{"compound": "PbGeSi10", "space_group": "Cm", "method": "PBE", "V/N [A^3/atom]": 22.1}
{"compound": "Ba2YGaS5", "space_group": "Cmc21", "system": "-1% biaxial strain parallel to (010)", "method": "MACE-MPA-0+D3(BJ) (machine-learned potential)", "V/N [A^3/atom]": 25.8}
{"compound": "LiPdGaF6", "space_group": "P-31c", "method": "r2SCAN", "V/N [A^3/atom]": 11.3}
{"compound": "HfZr2NbO8", "space_group": "P-42m", "system": "at 7.5 GPa", "method": "PET-OMat-S (machine-learned potential)", "V/N [A^3/atom]": 10.8}